DFT results

* GeSc2Te4 (100) (space group #119), t_film = 5.9 Å: HSE03 electron affinity 3.95 eV
* macedonite (TiPbO3): GGA-PBEsol highest zone-centre vibration of the computed cell 809.1 cm⁻¹
* YLuO3 (space group C2/m): MACE-MPA-0 (machine-learned potential) volume 13.3 Å³/atom
* NbZrHfN3 (space group #44): LDA density of states within about 0.4 eV of the Fermi level 0.333 states/eV per atom